Relaxed structures from a DFT study of Si on In's site at the In core of the Lomer edge dislocation in InP (F-43m)

They can include metastable forms and reference structures, such as a clean host or a free molecule. Learned potentials proposed many of the starting structures, and made any amorphous part.

The defect in the dipole's cell (In279P280Si, charge +1), relaxed in r2SCAN:
560
Lattice="20.6708 -20.9767 -2.0937 20.6722 20.9767 2.0832 0 0 16.707" pbc="T T T"
In 9.679 -1.176 -0.053
In 20.702 -18.761 -0.005
P 22.861 -17.26 -0.006
P 18.729 -17.207 -0.004
In 21.263 -12.776 -0.007
In 25.405 -12.82 -0.015
In 17.207 -12.646 -0.002
In 13.133 -12.451 -0.001
P 27.554 -11.352 -0.009
P 23.355 -11.275 -0.01
P 19.283 -11.203 -0.005
P 11.022 -11.1 0.002
P 15.23 -11.097 0.001
In 8.943 -6.925 -0.006
In 13.079 -6.898 -0.014
In 17.176 -6.822 -0.01
In 21.197 -6.743 -0.006
In 25.353 -6.737 -0.007
In 29.58 -6.651 -0.007
In 33.803 -6.65 -0.008
P 10.997 -5.514 -0.015
P 6.96 -5.394 -0.03
P 15.096 -5.415 -0.016
P 19.119 -5.226 -0.007
P 23.231 -5.226 -0.007
P 27.411 -5.176 -0.008
P 35.972 -5.175 -0.009
P 31.692 -5.06 -0.008
In 12.413 -1.224 -0.002
In 1.564 -0.767 0.001
In 5.715 -0.848 0.009
In 16.325 -0.841 -0.002
In 20.476 -0.766 -0.004
In 24.684 -0.735 -0.006
In 38.701 -0.734 -0.009
In 28.966 -0.647 -0.007
In 34.42 -0.646 -0.009
P 9.071 -2.552 2.037
P 20.228 -20.207 2.083
In 23.122 -15.785 2.083
In 19.001 -15.741 2.085
P 25.284 -14.321 2.082
P 21.11 -14.25 2.084
P 17.116 -14.077 2.088
In 19.29 -9.751 2.082
In 23.366 -9.772 2.082
In 27.546 -9.801 2.081
In 11.022 -9.688 2.084
In 15.208 -9.681 2.082
P 8.921 -8.318 2.086
P 13.111 -8.302 2.078
P 25.449 -8.26 2.081
P 17.264 -8.245 2.08
P 21.315 -8.226 2.082
P 29.619 -8.208 2.08
In 11.011 -4.115 2.083
In 7.07 -4.005 2.083
In 14.983 -4.01 2.083
In 18.9 -3.766 2.084
In 23.015 -3.741 2.082
In 27.26 -3.663 2.081
In 36.123 -3.662 2.079
In 31.691 -3.509 2.08
P 12.968 -2.575 2.085
P 5.252 -2.282 2.092
P 16.79 -2.276 2.084
P 20.88 -2.221 2.083
P 25.045 -2.208 2.082
P 38.339 -2.206 2.078
P 29.362 -2.116 2.081
P 34.022 -2.115 2.079
In 8.515 2.008 2.091
In 13.543 2.012 2.087
In 4.211 2.182 2.089
In 17.836 2.185 2.085
In 22.013 2.214 2.083
In 26.103 2.25 2.083
In 37.284 2.252 2.079
In 29.918 2.758 2.081
In 33.47 2.759 2.081
P 11.024 3.208 2.086
P 6.466 3.602 2.083
P 15.585 3.613 2.085
P 19.857 3.721 2.084
P 23.986 3.767 2.083
P 27.81 4.071 2.082
P 35.578 4.073 2.081
P 31.694 4.473 2.082
In 8.943 8.01 2.085
In 13.1 8.013 2.086
In 17.319 8.172 2.083
In 21.456 8.205 2.084
In 25.507 8.326 2.083
In 29.584 8.525 2.083
P 11.021 9.606 2.085
P 15.161 9.629 2.084
P 19.369 9.713 2.083
P 23.436 9.778 2.084
P 27.483 9.875 2.085
In 17.359 14.241 2.084
In 21.516 14.234 2.083
In 25.548 14.169 2.068
P 23.593 15.749 2.085
P 19.482 15.752 2.083
In 20.702 -18.762 4.171
P 22.861 -17.26 4.172
P 18.729 -17.209 4.172
In 21.259 -12.773 4.173
In 25.403 -12.82 4.178
In 17.201 -12.637 4.173
In 13.13 -12.444 4.174
P 27.553 -11.352 4.171
P 23.353 -11.274 4.174
P 19.279 -11.197 4.173
P 11.022 -11.088 4.174
P 15.224 -11.083 4.173
In 8.95 -6.914 4.174
In 13.087 -6.903 4.173
In 17.186 -6.828 4.172
In 21.202 -6.746 4.17
In 25.356 -6.738 4.169
In 29.581 -6.652 4.169
In 33.803 -6.651 4.168
P 11.012 -5.519 4.174
P 6.941 -5.419 4.174
P 15.108 -5.426 4.173
P 19.126 -5.23 4.171
P 23.236 -5.227 4.17
P 27.413 -5.177 4.169
P 35.971 -5.176 4.168
P 31.692 -5.061 4.168
In 9.649 -1.227 4.174
In 12.389 -1.218 4.174
In 1.562 -0.766 4.176
In 5.718 -0.843 4.175
In 16.324 -0.843 4.172
In 20.478 -0.767 4.171
In 24.686 -0.736 4.17
In 38.699 -0.735 4.167
In 28.967 -0.648 4.169
In 34.418 -0.647 4.168
P 7.935 0.614 4.175
P 14.108 0.618 4.173
P 3.75 0.737 4.176
P 18.292 0.739 4.172
P 22.484 0.768 4.171
P 26.699 0.827 4.17
P 36.687 0.829 4.167
P 30.577 1.375 4.169
P 32.81 1.376 4.168
In 11.023 4.809 4.174
In 6.659 5.099 4.175
In 15.392 5.107 4.173
In 19.595 5.197 4.173
In 23.714 5.233 4.172
In 27.697 5.505 4.171
In 35.691 5.507 4.17
In 31.694 5.826 4.17
P 8.921 6.442 4.175
P 13.124 6.444 4.174
P 17.436 6.666 4.173
P 21.608 6.732 4.174
P 25.599 6.896 4.172
P 29.589 7.136 4.172
P 33.799 7.137 4.171
In 11.021 11.17 4.174
In 15.168 11.18 4.173
In 19.354 11.216 4.172
In 23.432 11.235 4.166
In 27.497 11.284 4.169
P 17.266 12.72 4.172
P 25.458 12.745 4.16
P 13.093 12.77 4.173
P 21.404 12.757 4.171
In 19.697 17.237 4.172
In 23.812 17.212 4.173
P 21.832 18.757 4.172
P 20.231 -20.207 6.26
In 23.129 -15.788 6.262
In 19.004 -15.741 6.259
P 21.115 -14.252 6.261
P 25.301 -14.338 6.27
P 17.118 -14.078 6.258
In 23.363 -9.764 6.26
In 27.547 -9.797 6.258
In 11.022 -9.688 6.264
In 15.207 -9.681 6.264
In 19.289 -9.75 6.263
P 8.921 -8.318 6.263
P 13.111 -8.301 6.269
P 25.449 -8.258 6.259
P 17.263 -8.244 6.266
P 21.312 -8.222 6.261
P 29.62 -8.206 6.258
In 11.011 -4.115 6.265
In 7.07 -4.005 6.266
In 14.982 -4.01 6.264
In 18.9 -3.766 6.259
In 23.015 -3.741 6.259
In 27.26 -3.663 6.257
In 36.123 -3.662 6.256
In 31.692 -3.509 6.257
P 9.071 -2.552 6.31
P 12.968 -2.575 6.262
P 5.252 -2.282 6.259
P 16.79 -2.276 6.26
P 20.881 -2.221 6.26
P 25.045 -2.208 6.259
P 38.339 -2.206 6.255
P 29.362 -2.116 6.258
P 34.022 -2.116 6.256
In 8.515 2.008 6.259
In 13.543 2.012 6.259
In 4.212 2.182 6.263
In 17.835 2.185 6.259
In 22.012 2.213 6.259
In 26.103 2.249 6.259
In 37.284 2.251 6.255
In 29.918 2.757 6.257
In 33.47 2.758 6.257
P 11.024 3.208 6.262
P 6.466 3.601 6.267
P 15.585 3.612 6.261
P 19.857 3.72 6.26
P 23.986 3.766 6.259
P 27.81 4.069 6.258
P 35.578 4.071 6.257
P 31.694 4.471 6.257
In 8.943 8.01 6.264
In 13.101 8.013 6.262
In 17.32 8.173 6.262
In 21.462 8.212 6.26
In 25.51 8.332 6.259
In 29.586 8.532 6.258
P 11.021 9.606 6.263
P 15.162 9.629 6.262
P 19.371 9.714 6.261
P 23.443 9.79 6.259
P 27.485 9.883 6.258
In 17.357 14.24 6.261
In 21.513 14.235 6.259
In 25.534 14.154 6.258
P 23.59 15.748 6.259
P 19.478 15.751 6.26
In 20.71 -18.762 8.347
P 22.875 -17.266 8.35
P 18.735 -17.209 8.348
In 21.263 -12.775 8.348
In 25.402 -12.811 8.348
In 17.207 -12.646 8.347
In 13.133 -12.451 8.348
P 23.352 -11.27 8.348
P 27.555 -11.349 8.347
P 19.282 -11.202 8.349
P 11.022 -11.1 8.346
P 15.23 -11.097 8.345
In 21.196 -6.741 8.349
In 25.353 -6.736 8.347
In 29.58 -6.65 8.346
In 33.803 -6.649 8.345
P 23.231 -5.225 8.349
P 27.411 -5.175 8.347
P 35.972 -5.175 8.345
P 31.692 -5.059 8.346
In 12.413 -1.224 8.349
In 5.715 -0.848 8.342
In 16.325 -0.842 8.347
In 20.476 -0.766 8.347
In 24.684 -0.736 8.347
In 38.701 -0.735 8.343
In 28.966 -0.648 8.346
In 34.42 -0.647 8.345
P 18.291 0.741 8.349
P 22.483 0.768 8.348
P 26.698 0.827 8.347
P 36.689 0.829 8.344
P 30.577 1.375 8.346
P 32.811 1.376 8.345
In 11.022 4.813 8.343
In 19.593 5.195 8.348
In 23.713 5.232 8.347
In 27.697 5.505 8.345
In 35.692 5.506 8.344
In 31.695 5.826 8.344
P 21.607 6.73 8.346
P 25.598 6.895 8.345
P 29.589 7.135 8.343
P 33.8 7.136 8.342
In 15.168 11.181 8.35
In 19.354 11.217 8.349
In 27.497 11.285 8.347
P 17.266 12.721 8.35
P 21.405 12.758 8.348
In 19.697 17.237 8.348
In 23.812 17.212 8.345
P 21.832 18.756 8.347
In 8.943 -6.924 8.355
In 13.079 -6.898 8.361
In 17.176 -6.822 8.355
P 10.996 -5.514 8.363
P 6.96 -5.394 8.38
P 15.095 -5.414 8.363
P 19.118 -5.225 8.351
In 9.679 -1.176 8.401
In 1.565 -0.767 8.351
P 7.928 0.618 8.356
P 14.112 0.625 8.352
P 3.753 0.737 8.353
In 6.676 5.07 8.373
In 15.389 5.102 8.351
P 8.922 6.441 8.355
P 13.124 6.444 8.351
P 17.433 6.663 8.351
In 11.022 11.172 8.35
In 23.432 11.236 8.351
P 25.459 12.746 8.357
P 13.094 12.772 8.35
P 20.252 -20.21 10.436
In 23.13 -15.787 10.436
In 19.005 -15.742 10.436
P 21.116 -14.253 10.436
P 25.293 -14.326 10.435
P 17.119 -14.08 10.437
In 19.294 -9.755 10.437
In 23.365 -9.764 10.436
In 27.548 -9.796 10.435
In 11.024 -9.704 10.437
In 15.219 -9.697 10.434
P 8.92 -8.339 10.434
P 13.118 -8.328 10.431
P 17.268 -8.252 10.437
P 25.45 -8.257 10.435
P 21.313 -8.222 10.437
P 29.62 -8.205 10.435
In 18.885 -3.761 10.439
In 23.006 -3.738 10.437
In 27.256 -3.661 10.435
In 36.126 -3.661 10.433
In 31.691 -3.509 10.434
P 5.256 -2.28 10.435
P 16.77 -2.267 10.444
P 20.867 -2.217 10.439
P 25.037 -2.206 10.436
P 38.344 -2.205 10.433
P 29.36 -2.116 10.435
P 34.024 -2.115 10.434
In 13.526 2.017 10.437
In 4.227 2.175 10.441
In 17.828 2.185 10.436
In 22.008 2.214 10.435
In 26.101 2.25 10.435
In 37.288 2.252 10.431
In 29.918 2.758 10.434
In 33.471 2.759 10.433
P 11.03 3.214 10.437
P 15.576 3.606 10.443
P 19.851 3.719 10.437
P 23.984 3.766 10.436
P 27.81 4.07 10.434
P 35.58 4.071 10.432
P 31.695 4.472 10.433
In 8.947 8.015 10.439
In 13.1 8.014 10.438
In 17.319 8.174 10.438
In 21.456 8.205 10.435
In 25.507 8.327 10.433
In 29.584 8.525 10.432
P 11.023 9.61 10.439
P 15.162 9.63 10.438
P 19.369 9.714 10.437
P 23.436 9.778 10.433
P 27.483 9.875 10.431
In 17.359 14.241 10.438
In 21.516 14.234 10.436
In 25.549 14.169 10.449
P 23.594 15.749 10.434
P 19.482 15.752 10.438
In 11.024 -4.142 10.465
In 7.072 -3.993 10.485
In 14.967 -4.002 10.457
P 12.939 -2.561 10.459
In 8.572 1.961 10.45
P 6.508 3.554 10.473
P 9.102 -2.503 10.611
In 20.711 -18.762 12.525
P 22.876 -17.267 12.522
P 18.735 -17.21 12.524
In 21.263 -12.775 12.524
In 25.402 -12.811 12.523
In 17.208 -12.646 12.526
In 13.134 -12.452 12.527
P 23.352 -11.27 12.523
P 27.555 -11.349 12.523
P 19.283 -11.202 12.525
P 11.022 -11.102 12.527
P 15.23 -11.096 12.526
In 8.947 -6.952 12.528
In 13.103 -6.942 12.527
In 17.189 -6.833 12.526
In 21.199 -6.742 12.525
In 25.353 -6.736 12.524
In 29.58 -6.649 12.523
In 33.803 -6.649 12.522
P 11.019 -5.57 12.527
P 6.938 -5.455 12.528
P 15.103 -5.438 12.527
P 19.121 -5.225 12.526
P 23.231 -5.224 12.524
P 27.411 -5.175 12.523
P 35.972 -5.174 12.522
P 31.692 -5.059 12.523
Si 9.564 -1.374 12.528
In 12.229 -1.253 12.528
In 5.754 -0.876 12.529
In 1.59 -0.769 12.53
In 16.25 -0.836 12.526
In 20.445 -0.763 12.525
In 24.672 -0.734 12.524
In 38.712 -0.734 12.52
In 28.962 -0.646 12.523
In 34.423 -0.646 12.522
P 8.139 0.402 12.528
P 13.969 0.585 12.527
P 3.802 0.727 12.53
P 18.239 0.733 12.525
P 22.461 0.766 12.524
P 26.69 0.826 12.524
P 36.697 0.829 12.52
P 30.578 1.375 12.522
P 32.812 1.377 12.522
In 11.025 4.815 12.528
In 6.67 5.097 12.529
In 15.389 5.107 12.526
In 19.592 5.195 12.525
In 23.712 5.232 12.524
In 27.696 5.504 12.522
In 35.693 5.506 12.521
In 31.695 5.825 12.522
P 8.926 6.447 12.528
P 13.124 6.446 12.527
P 17.434 6.665 12.526
P 21.605 6.729 12.524
P 25.597 6.894 12.522
P 29.589 7.134 12.521
P 33.8 7.135 12.52
In 11.022 11.174 12.528
In 15.167 11.181 12.527
In 19.352 11.216 12.525
In 23.42 11.223 12.521
In 27.493 11.271 12.522
P 17.265 12.721 12.526
P 25.449 12.724 12.52
P 13.094 12.772 12.527
P 21.403 12.757 12.524
In 19.701 17.237 12.526
In 23.814 17.205 12.522
P 21.841 18.758 12.525
P 9.102 -2.503 14.444
P 20.231 -20.207 14.613
In 23.13 -15.789 14.61
In 19.005 -15.742 14.613
P 21.116 -14.254 14.611
P 25.301 -14.339 14.6
P 17.119 -14.08 14.615
In 19.295 -9.755 14.614
In 23.365 -9.765 14.612
In 27.547 -9.797 14.611
In 11.024 -9.705 14.618
In 15.219 -9.697 14.618
P 8.92 -8.339 14.622
P 13.118 -8.329 14.622
P 17.268 -8.252 14.615
P 25.449 -8.257 14.611
P 21.314 -8.223 14.613
P 29.619 -8.206 14.611
In 11.024 -4.142 14.59
In 7.072 -3.993 14.571
In 14.968 -4.002 14.597
In 18.886 -3.761 14.612
In 23.006 -3.738 14.612
In 27.256 -3.661 14.611
In 36.126 -3.661 14.61
In 31.691 -3.508 14.611
P 12.939 -2.561 14.596
P 5.256 -2.28 14.623
P 16.771 -2.268 14.608
P 20.867 -2.217 14.612
P 25.037 -2.206 14.612
P 38.344 -2.205 14.608
P 29.359 -2.115 14.611
P 34.024 -2.115 14.61
In 8.572 1.961 14.607
In 13.526 2.017 14.616
In 4.227 2.175 14.619
In 17.828 2.185 14.615
In 22.008 2.214 14.613
In 26.101 2.25 14.613
In 37.288 2.252 14.609
In 29.919 2.758 14.611
In 33.472 2.759 14.611
P 11.031 3.214 14.618
P 6.508 3.554 14.584
P 15.576 3.607 14.61
P 19.851 3.718 14.612
P 23.984 3.766 14.612
P 27.81 4.07 14.611
P 35.58 4.071 14.61
P 31.695 4.472 14.611
In 8.947 8.015 14.617
In 13.1 8.014 14.616
In 17.319 8.174 14.614
In 21.455 8.205 14.613
In 25.505 8.325 14.612
In 29.584 8.523 14.611
P 11.023 9.61 14.616
P 15.161 9.63 14.615
P 19.369 9.714 14.614
P 23.436 9.778 14.612
P 27.483 9.872 14.612
In 25.517 14.134 14.612
In 17.358 14.241 14.615
In 21.512 14.233 14.613
P 23.591 15.747 14.613
P 19.48 15.752 14.614
P 7.928 0.618 16.701
P 14.112 0.625 16.701
P 3.753 0.737 16.707
P 18.292 0.742 16.702
P 22.483 0.769 16.701
P 26.698 0.828 16.701
P 36.689 0.83 16.697
P 30.578 1.376 16.699
P 32.811 1.378 16.699
In 11.022 4.813 16.712
In 6.676 5.07 16.684
In 15.388 5.102 16.701
In 19.592 5.194 16.701
In 23.712 5.232 16.701
In 27.697 5.504 16.7
In 35.693 5.506 16.699
In 31.695 5.825 16.7
P 8.922 6.441 16.701
P 13.124 6.444 16.703
P 17.432 6.662 16.701
P 21.605 6.729 16.702
P 25.597 6.894 16.701
P 29.589 7.134 16.701
P 33.8 7.135 16.7
In 11.021 11.172 16.705
In 15.167 11.181 16.704
In 19.352 11.216 16.702
In 23.421 11.222 16.703
In 27.493 11.271 16.701
P 17.265 12.721 16.703
P 25.449 12.724 16.704
P 13.094 12.772 16.704
P 21.403 12.757 16.702
In 19.701 17.238 16.702
In 23.814 17.205 16.704
P 21.841 18.758 16.701
